First-principles data

[r2SCAN meta-GGA] amorphous 1:1:4 indium-gallium-zinc oxide, Zn atom (bonded to 4 O; 3.61 Å from the defect) at an O vacancy with one H 2.1 Å away (charge -1; as H on metal; the missing O was bonded to 1 Ga and 2 Zn; the metals nearest to the vacant site are Ga at 1.5 Å, Zn at 1.6 Å, Zn at 1.9 Å, Ga at 3.3 Å and Zn at 3.4 Å) (remark: such values missed their lab check; a learned potential made the glass; it may ionize in a larger cell; metals trap two of the electrons, and in HSE06 such forms are almost never as stable as charge +1): ⁶⁷Zn quadrupolar coupling constant C_Q = 24.5 MHz, η (EFG) = 0.43
[r2SCAN meta-GGA] amorphous indium zinc oxide with an atomic In:Zn ratio of 1:2, Zn atom (bonded to 4 O; 3.31 Å from the defect) at an O vacancy (charge 0; the missing O was bonded to 1 In and 3 Zn; nearest metals Zn at 1.7 Å, Zn at 1.8 Å, In at 2.2 Å, Zn at 2.7 Å and In at 3.0 Å) (remark: such values missed their lab check; a learned potential made the glass; it may ionize in a larger cell; includes a lasting rearrangement of the glass): ⁶⁷Zn quadrupolar coupling constant C_Q = 7.3 MHz, η (EFG) = 0.41